Q: What does RPBE ΔSCF on r²SCAN+rVV10 geometries give for a surface W atom (bonded to H and 10 W; level with the adsorbate-free surface's top heavy atom; one of 2 alike) beside reacted HexSH (split into C6H13S (on W) and H (on W)) on adsorbate-free W(110) (coverage 0.88 per nm²) (remark: its lab check passed, but had no case like this; other products may be lower)?
A: The tungsten 4f7/2 electron binding energy below the Fermi level after calibration against a single experimental peak is 31.20 eV and the W 4f7/2 binding energy shift relative to the substrate peak is -0.19 eV.